Q: What does GGA-PBEsol give for CdMg$_3$B$_8$ [No. 191]?
A: The near-Fermi-level density of states (DOS, window half-width ≈ 0.4 eV) is 0.213 states/eV per atom and the enthalpy of mixing ΔH$_{mix}$ from the P6/mmm end members MgB$_2$ and CdB$_2$ is 3.792 meV/atom.

Q: What does vdW-DF3-opt2 give for Mn$_\text{Si}$ in ditantalum silicide [No. 140] (1 out of 8)?
A: The near-Fermi-level density of states (DOS, window half-width ≈ 0.4 eV) is 0.630 states/eV per atom.

Q: What does r²SCAN give for CuCoZrSi$_2$ [No. 22]?
A: The near-Fermi-level density of states (DOS, window half-width ≈ 0.4 eV) is 0.640 states/eV per atom.

Task: estimate the r²SCAN result for SnPd$_2$ [No. 62].
Answer: near-Fermi-level density of states (DOS, window half-width ≈ 0.4 eV) 0.330 states/eV per atom